ScTiO (P4/nmm, No. 129)
functional: rVV10
B0: 147 GPa

In4NAs2Sb (I-4, No. 82)
functional: PET-MAD-S 1.6 (machine-learned potential)
remark: without LO-TO splitting
highest-frequency Γ mode without LO–TO splitting: 456 cm-1

Zr5SiN8 (R-3m, No. 166)
functional: DFT-PBEsol
remark: doubtful
hole effective mass (harmonic mean over directions): 0.597 m0

AgIn2AsS2 (I-4m2, No. 119), at 4 GPa
functional: evGW@r2SCAN
computed VBM–CBM gap: 0.8 eV